Q: What does PBE give for CsY2CAs (P4mm) (-1% biaxial strain in the (001) plane)?
A: The lattice parameter a is 4.748 Å, the c-axis length is 7.671 Å, the D_calc is 3.818 g/cm^3, the average nearest-neighbor distance ⟨dNN⟩ is 2.727 Å, the d_min(Cs–first shell) is 3.420 Å and the distance from Cs to its farthest first-shell neighbor is 3.420 Å.

Task: estimate the rev-vdW-DF2 result for WMoO6 (Amm2) (+1.5% biaxial strain in the (001) plane).
Answer: lattice parameter a 3.820 Å, lattice parameter b 3.835 Å, c-axis length 14.06 Å, D_calc 6.058 g/cm^3, average nearest-neighbor distance ⟨dNN⟩ 1.823 Å and d_min(W–first shell) 1.712 Å

Q: What does PBE give for Fe6Co6PtNi (P4mm)?
A: The lattice parameter a is 2.853 Å, the c-axis length is 20.29 Å, the D_calc is 9.477 g/cm^3, the average nearest-neighbor distance ⟨dNN⟩ is 2.455 Å, the d_min(Fe–first shell) is 2.408 Å and the distance from Fe to its farthest first-shell neighbor is 2.488 Å.

Q: What does PBE give for ZnCd3O4 (Pm-3m)?
A: The lattice parameter a is 4.697 Å, the D_calc is 7.479 g/cm^3 and the average nearest-neighbor distance ⟨dNN⟩ is 2.348 Å.